{"formula": "HfWTe2S2", "sg": "Cm", "xc": "BEEF-vdW", "atomic volume [A^3/atom]": 25.0}
{"formula": "Sb2Ga2STeSe4", "sg": "Cm", "xc": "rev-vdW-DF2", "atomic volume [A^3/atom]": 25.7}
{"formula": "SnAu3Sc4", "sg": "C2/m", "xc": "PET-OMAD-S (machine-learned potential)", "atomic volume [A^3/atom]": 19.6}
{"formula": "Zn4Mg2Se4TeS", "sg": "Cm", "xc": "vdW-DF3-opt2", "atomic volume [A^3/atom]": 24.3}
{"formula": "LiNbSe3", "sg": "R-3", "xc": "r2SCAN", "atomic volume [A^3/atom]": 22.7}
{"formula": "Ga3ZnSr", "sg": "Fmm2", "xc": "PET-OMat-S (machine-learned potential)", "atomic volume [A^3/atom]": 21.4}
{"formula": "In2ZnAg4", "sg": "C2/m", "xc": "PBEsol", "atomic volume [A^3/atom]": 18.7}
{"formula": "Co5Ta", "sg": "Cmmm", "xc": "EAM (force field)", "atomic volume [A^3/atom]": 12.0}
{"formula": "CaMg3Ti4O12", "sg": "Pm", "xc": "HSE06", "atomic volume [A^3/atom]": 10.2}
{"formula": "Sc3PTe", "sg": "P21/m", "xc": "r2SCAN", "atomic volume [A^3/atom]": 21.8}
{"formula": "Au3Pd2La3", "sg": "Cmcm", "xc": "r2SCAN", "atomic volume [A^3/atom]": 24.1}
{"formula": "GaIrZr4", "sg": "I422", "xc": "PET-OMAD-S (machine-learned potential)", "atomic volume [A^3/atom]": 19.4}
{"formula": "AcZnAsO", "sg": "P4/nmm", "xc": "r2SCAN", "atomic volume [A^3/atom]": 20.4}
{"formula": "Ba3SiS2O3", "sg": "R3m", "xc": "r2SCAN", "atomic volume [A^3/atom]": 23.6}
{"formula": "Ru2Y", "sg": "P6_3/mmc", "xc": "r2SCAN", "atomic volume [A^3/atom]": 17.6}
{"formula": "Fe7Co", "sg": "Fmmm", "xc": "PBEsol", "remark": "doubtful", "atomic volume [A^3/atom]": 10.1}